Task: estimate the r²SCAN+rVV10 result for a Ta monomer on Rh(100) (remark: the program warned about an electronic state).
Answer: nearest Rh neighbor distance in the transition-state geometry of the most favorable hop 2.22 angstrom, perpendicular height at the transition state for the most favourable hop, referenced to the clean surface's highest atom 1.70 angstrom, Bader charge in the transition state (TS) of the easiest hop 1.02 e and magnitude of the Hirshfeld atomic spin population N↑ − N↓ of the adatom at the easiest hop's saddle point 0.00 Bohr magnetons